Computed values

1. Co₉AgCu₂ [P-1]: r2SCAN magnetization M 1.40 μB/atom
2. PdRu₇Ge₄ [P-3m1]: r2SCAN magnetization M 0.14 μB/atom